First-principles data

| formula | space group | system | functional | remark | E_form [eV per atom] | experimental value |
|---|---|---|---|---|---|---|
| MnPd4Cu3 | P4/mmm | - | PET-OMat-S (machine-learned potential) | - | -0.2 | - |
| LaAuIn3 | I4mm | - | vdW-DF3-opt1 | - | -0.5 | - |
| silver indium diselenide | Pmn2_1 | - | DFT (PBEsol) | - | -0.3 | AgInSe2 (I-42d): formation enthalpy -0.6265 eV/atom |
| TaNbPd6 | P21/m | 2 + 2 superlattice | SOGGA | - | -0.5 | - |
| CoAgCu4 | Amm2 | 1 + 1 superlattice | optB88-vdW | doubtful: it includes the strain energy of another functional's geometry | 0.2 | - |
| BaSrCaMgCd2Sb2As2 | Cm | 2 + 2 superlattice | r2SCAN meta-GGA | - | -0.9 | - |
| CsRbHfF4Br2 | P2/m | superlattice period 2 + 2 | PET-MAD-S 1.6+D3(BJ) (machine-learned potential) | doubtful: it relaxed to a cell whose proportions differ from the given one's by over 8% | -3.2 | - |
| calcium zinc oxysulfide | P6_3mc | - | r2SCAN meta-GGA | - | -2.1 | - |